{"formula": "near-interfacial V_O defect with one F atom added, a-Al2O3 on a-InGaZnO4", "case": "0.2 Å into the a-InGaZnO4 from interface 1", "xc": "HISS", "remark": "one site in one model; a lower structure may be missing; not checked against measurements", "ΔE_pass relative to F2 molecules, EF at mid-gap of a-InGaZnO4 (negative = exothermic) [eV]": -3.34, "DFT reaction energy of HF passivation with 1/2 H2 by-product, EF at mid-gap in amorphous InGaZnO4 (negative values exothermic) [eV]": -0.30}
{"formula": "defect complex of an oxygen vacancy and an added fluorine atom near the a-SiO2/a-InGaZnO4 heterointerface (model 2)", "case": "3.2 Å into the a-InGaZnO4 from interface 1", "xc": "HSE06", "remark": "one site in one model; a nearby site is lower; a lower state of another sort isn't counted; a lower structure may be missing; includes a wider rearrangement of the stack; not checked against measurements", "ΔE_pass relative to F2 molecules, EF at mid-gap of a-InGaZnO4 (negative = exothermic) [eV]": -4.77, "DFT reaction energy of HF passivation with 1/2 H2 by-product, EF at mid-gap in amorphous InGaZnO4 (negative values exothermic) [eV]": -1.87}
{"formula": "near-interfacial V_O defect with one F atom added, a-Al2O3 on a-InGaZn4O7", "case": "0.2 Å into the a-InGaZn4O7 from interface 2", "xc": "HISS", "remark": "one site in one model; a lower structure may be missing; includes a wider rearrangement of the stack; not checked against measurements", "ΔE_pass relative to F2 molecules, EF at mid-gap of a-InGaZn4O7 (negative = exothermic) [eV]": -4.46, "DFT reaction energy of HF passivation with 1/2 H2 by-product, EF at mid-gap in amorphous InGaZn4O7 (negative values exothermic) [eV]": -1.41}
{"formula": "a Ge dangling bond (backed by three Ge) with added F near the interface of Al2O3 on Ge(001)", "case": "0.5 Å into the Ge from interface 2, the lower (001) face of Ge against Al2O3", "xc": "HISS", "remark": "one site in one model; the site was built around H, so may be tight; a lower structure may be missing; the defect moves or rebonds away from this site; not checked against measurements", "passivation reaction energy referenced to molecular F2 (EF at Ge mid-gap, negative = exothermic) [eV]": -3.47, "defect passivation energy with HF as the reactant and 1/2 H2 as the byproduct (Fermi energy at the center of the germanium bandgap, negative if exothermic) [eV]": -0.43}